Task: estimate the PBEsol ΔSCF on r2SCAN+rVV10 geometries result for a C atom (in C6H17HfN2O; bonded to 3 H and N; one of 2 alike) of the adsorbed product of the step O-Hf(NEtMe)3* + H2O → O-Hf(NEtMe)2(OH)* + HNEtMe (earlier: Hf(NEtMe)4 binds at O-H and loses NEtMe as HNEtMe) on hydroxylated monoclinic HfO2 (-111) facet with 2.3 terminal OH and 2.3 μ-OH groups per nm² (coverage 0.76 per nm²) (remark: not checked against measurements; the product may have lower forms).
Answer: core-level C 1s binding-energy shift (relative to C bonded to 3 H and N in gaseous Hf(NEtMe)4) 0.01 eV

Task: estimate the HSE06 ΔSCF on r2SCAN+rVV10 geometries result for a C atom (in C12H33HfN4; bonded to 2 H, N and C; C-N 1.45 Å, C-C 1.53 Å; one of 3 alike) of reacted Hf(NEtMe)4 (turned into C12H33HfN4 (with H from the slab, on O)) on Si(100)-(2×1) slab with one OH at the same end of every dimer in a row and one H at the opposite end (coverage 0.42 per nm²) (remark: not checked against measurements; other products may be lower).
Answer: core-level C 1s binding-energy shift (relative to C bonded to 2 H, N and C in gaseous Hf(NEtMe)4) -0.58 eV

Task: estimate the PBEsol ΔSCF on r2SCAN+rVV10 geometries result for a C atom (bonded to 3 H and N; one of 3 alike) of intact adsorbed NMe3 on OH-terminated amorphous Al2O3 (7.2 OH nm⁻²) (coverage 0.90 per nm²) (remark: not checked against measurements; one small patch, and a learned potential made the glass; the surface is metastable, as it has a lower form).
Answer: core-level C 1s binding-energy shift (relative to C bonded to 3 H and N in gaseous NMe3) -0.19 eV

Task: estimate the RPBE ΔSCF on r2SCAN+rVV10 geometries result for a C atom (bonded to O and Co, and to Si of the surface) of intact adsorbed CoCp(CO)2 on bare NiSi(010), in the setting Pnma, whose b is the shortest axis (coverage 0.89 per nm²) (remark: not checked against measurements; the thin slab distorts; the surface is metastable, as it has a lower form; partly dissociated, with a bond stretched by over 18%; a bond of the surface opens).
Answer: core-level C 1s binding-energy shift (relative to C bonded to O and Co in gaseous CoCp(CO)2, after adding the adsorbate-free surface's work function) -2.62 eV

Q: What does r2SCAN ΔSCF on r2SCAN+rVV10 geometries give for a C atom (in C2F3O2; bonded to 3 F and C) of reacted CF3COOH (split into C2F3O2 (on Mo) and H (on Mo)) on Mo(110), with half a layer of O in threefold hollows (2×1) (coverage 0.89 per nm²) (remark: not checked against measurements; other products may be lower)?
A: The core-level C 1s binding-energy shift (relative to C bonded to 3 F and C in gaseous CF3COOH, after adding the adsorbate-free surface's work function) is -2.07 eV, the initial-state part of the C 1s shift (relative to C bonded to 3 F and C in gaseous CF3COOH, after adding the adsorbate-free surface's work function) is 0.00 eV and the final-state (screening) part of the C 1s shift (relative to C bonded to 3 F and C in gaseous CF3COOH, after adding the adsorbate-free surface's work function) is -2.07 eV.

Task: estimate the PBEsol ΔSCF on r2SCAN+rVV10 geometries result for a C atom (in C8H21HfN2; bonded to 2 H, N and C; C-N 1.45 Å, C-C 1.53 Å) of the adsorbed product of the step O-Hf(NEt2)3* → O-HfH(NEt2)2* + EtN=CHMe (earlier: Hf(NEt2)4 binds at O-H and loses NEt2 as HNEt2) on α-cristobalite SiO2(101) with 4.9 single silanols per nm² (coverage 0.61 per nm²) (remark: not checked against measurements; the product may have lower forms).
Answer: core-level C 1s binding-energy shift (relative to C bonded to 2 H, N and C in gaseous Hf(NEt2)4) 0.59 eV

Q: What does r2SCAN ΔSCF on r2SCAN+rVV10 geometries give for a C atom (in C6H10; bonded to 2 H and 2 C; one of 2 alike) of reacted 3-hexyne (inserted into a surface Si-N bond) on a-Si3N4 with 4.3 NH2 sites and 4.3 NH sites per nm² of surface (coverage 0.86 per nm²) (remark: not checked against measurements; one small patch, and a learned potential made the glass; the surface is metastable, as it has a lower form; other products may be lower)?
A: The core-level C 1s binding-energy shift (relative to C bonded to 2 H and 2 C in gaseous hexyne) is -2.25 eV, the initial-state part of the C 1s shift (relative to C bonded to 2 H and 2 C in gaseous hexyne) is -0.83 eV and the final-state (screening) part of the C 1s shift (relative to C bonded to 2 H and 2 C in gaseous hexyne) is -1.42 eV.

Task: estimate the r2SCAN ΔSCF on r2SCAN+rVV10 geometries result for a C atom (in C2H5O; bonded to 3 H and C) of reacted Si(OEt)4 (split into C6H15O3Si (on Ir and O) and C2H5O (on Ir)) on Ir(111) slab with a p(2×2) array of O adatoms in threefold fcc positions (¼ monolayer) (coverage 0.98 per nm²) (remark: not checked against measurements; other products may be lower).
Answer: core-level C 1s binding-energy shift (relative to C bonded to 3 H and C in gaseous Si(OEt)4, after adding the adsorbate-free surface's work function) -1.16 eV, initial-state part of the C 1s shift (relative to C bonded to 3 H and C in gaseous Si(OEt)4, after adding the adsorbate-free surface's work function) 0.90 eV and final-state (screening) part of the C 1s shift (relative to C bonded to 3 H and C in gaseous Si(OEt)4, after adding the adsorbate-free surface's work function) -2.06 eV